VW2CN2 (P3m1) | PET-MAD-S 1.6 (machine-learned potential) | lowest Γ-point phonon frequency excluding acoustic modes (imaginary reported as negative): 103.4 cm-1
AsGaIn2P2 (Imm2) | PET-OMAD-S (machine-learned potential) | lowest Γ-point phonon frequency excluding acoustic modes (imaginary reported as negative): 57.06 cm-1
Ag3As4Eu4In (P-6m2) | MACE-MPA-0 (machine-learned potential) | lowest Γ-point phonon frequency excluding acoustic modes (imaginary reported as negative): -27.15 cm-1
Li6O4Zn (P42/nmc), +1.5% biaxial strain in the (001) plane, other dimensions held | PET-OMAD-S (machine-learned potential) | lowest Γ-point phonon frequency excluding acoustic modes (imaginary reported as negative): 131.0 cm-1
Fe2CoPd (P-6m2) | SevenNet-0 (machine-learned potential) | lowest Γ-point phonon frequency excluding acoustic modes (imaginary reported as negative): 42.15 cm-1
Li3N (P6/mmm), -1% biaxial strain in the (0001) plane | DFT (PBE) (remark: doubtful) | lowest Γ-point phonon frequency excluding acoustic modes (imaginary reported as negative): -87.31 cm-1 | average high-frequency dielectric constant: 5.881 | mean long-wavelength refractive index: 2.425; vs lab value: unstrained Li3N (P6/mmm): refractive index 2.12 (at 589 nm)
w-BN, -2.4% biaxial strain in the (0001) plane | PBE+D4 | lowest Γ-point phonon frequency excluding acoustic modes (imaginary reported as negative): 477.3 cm-1
AlN2Sc (P4/mmm) | PW91 | lowest Γ-point phonon frequency excluding acoustic modes (imaginary reported as negative): 161.9 cm-1
Ge5SiN8 (I-4), +4.5% shear strain between [100] and [001] | DFT (PBE) | lowest Γ-point phonon frequency excluding acoustic modes (imaginary reported as negative): 151.4 cm-1 | average high-frequency dielectric constant: 5.707 | mean long-wavelength refractive index: 2.389
La2FeSiO6 (P4/mmm) | MACE-MPA-0 (machine-learned potential) | lowest Γ-point phonon frequency excluding acoustic modes (imaginary reported as negative): -219.4 cm-1
MgZn2O3 (P3m1), +1.5% biaxial strain in the (0001) plane | vdW-DF-cx | lowest Γ-point phonon frequency excluding acoustic modes (imaginary reported as negative): 80.12 cm-1
Al6PAs5 (P3m1) | GFN1-xTB (tight binding) | lowest Γ-point phonon frequency excluding acoustic modes (imaginary reported as negative): 36.65 cm-1
Cu2GaInO4 (P-3m1), -1.2% biaxial strain in the (0001) plane | DFT (PBE) | lowest Γ-point phonon frequency excluding acoustic modes (imaginary reported as negative): 44.46 cm-1
rutile GeO2 (P42/mnm), +2.25% biaxial strain in the (110) plane, other dimensions held | DFT (PBE) | lowest Γ-point phonon frequency excluding acoustic modes (imaginary reported as negative): 164.9 cm-1
O6PbSn2Sr (P4/mmm) | DFT (PBEsol) | lowest Γ-point phonon frequency excluding acoustic modes (imaginary reported as negative): -90.53 cm-1
BiSbTe3, freestanding sheet | DFT (PBEsol) | lowest Γ-point phonon frequency excluding acoustic modes (imaginary reported as negative): 42.82 cm-1
CsF6Na2Sc (I4/m) | PET-MAD-S 1.6+D3(BJ) (machine-learned potential) | lowest Γ-point phonon frequency excluding acoustic modes (imaginary reported as negative): -143.5 cm-1
Pb2HfZrO6 (Fm-3m) | DFT (PBE) | lowest Γ-point phonon frequency excluding acoustic modes (imaginary reported as negative): -167.1 cm-1
SiGe (P-6m2), +2% uniaxial strain along [11-20], other dimensions held | GFN1-xTB (tight binding) | lowest Γ-point phonon frequency excluding acoustic modes (imaginary reported as negative): 63.96 cm-1
Mo2W (P-3m1), +1.2% uniaxial strain along [0001] | DFT (PBEsol) | lowest Γ-point phonon frequency excluding acoustic modes (imaginary reported as negative): 180.5 cm-1
rock salt PbS, +2.4% shear strain between [001] and [110] | DFT (PBE) | lowest Γ-point phonon frequency excluding acoustic modes (imaginary reported as negative): 25.90 cm-1
MgS2Se2Ti2 (C2/m) | SevenNet-0 (machine-learned potential) | lowest Γ-point phonon frequency excluding acoustic modes (imaginary reported as negative): 69.45 cm-1
O4Sn3Zn (Pm-3m) | SevenNet-l3i5 (machine-learned potential) | lowest Γ-point phonon frequency excluding acoustic modes (imaginary reported as negative): -350.8 cm-1
CaCdGeP2 (P63mc), +1% uniaxial strain along [11-20] | DFT (PBEsol) | lowest Γ-point phonon frequency excluding acoustic modes (imaginary reported as negative): 32.94 cm-1
FePd (R-3m) | MACE-MPA-0 (machine-learned potential) | lowest Γ-point phonon frequency excluding acoustic modes (imaginary reported as negative): 102.0 cm-1
GeN2Zn (R-3m), +1.5% biaxial strain in the (10-10) plane, other dimensions held | PET-OMAD-S (machine-learned potential) | lowest Γ-point phonon frequency excluding acoustic modes (imaginary reported as negative): 73.83 cm-1
NaPSr (P-62m), -1% biaxial strain in the (0001) plane | DFT (PBE) | lowest Γ-point phonon frequency excluding acoustic modes (imaginary reported as negative): 87.68 cm-1
CaF2-type CoSi2, -0.5% biaxial strain in the (111) plane | DFT (PBEsol) | lowest Γ-point phonon frequency excluding acoustic modes (imaginary reported as negative): 342.9 cm-1
RbSn2AsBr2 (P-6m2) | DFT (PBEsol) | lowest Γ-point phonon frequency excluding acoustic modes (imaginary reported as negative): 43.42 cm-1
C5NbSi4 (R3m) | PET-MAD-S 1.6 (machine-learned potential) | lowest Γ-point phonon frequency excluding acoustic modes (imaginary reported as negative): 101.8 cm-1
BaS (P63/mmc), +2.4% uniaxial strain along [1-100] | PBE+D3 | lowest Γ-point phonon frequency excluding acoustic modes (imaginary reported as negative): 46.62 cm-1
LiScS2 (R-3m), -2% biaxial strain in the (0001) plane | DFT (PBE) | lowest Γ-point phonon frequency excluding acoustic modes (imaginary reported as negative): 190.8 cm-1